{"compound": "IrO2/o-Hf0.5Zr0.5O2/IrO2 stack in short circuit ((001)-oriented Pca2_1 film, O-terminated (100) electrodes)", "system": "8 cation planes thick, ordered alloy, rutile IrO2 strained to fit the film, abrupt single-domain model, polarization counted from cubic fluorite, with 1/2 O added for each outermost cation at its top interface, polarized toward the top interface, reached by spontaneous reversal from the opposite polarity, at the interface that the polarization points toward", "method": "r²SCAN+rVV10", "remark": "not checked against measurements; the film reconstructed here", "area-normalized count of contacts between O in the film and O in the electrode [per nm²]": 2.5, "d_min(film O–electrode O) [Å]": 1.49, "avg. film-to-electrode O–O contact length [Å]": 1.49, "surface density of contacts between the film's O and the electrode's Ir [per nm²]": 7.6, "d_min(O_film–Ir_electrode) [Å]": 1.88, "mean separation of film O and electrode Ir atoms in contact across the interface [Å]": 1.99}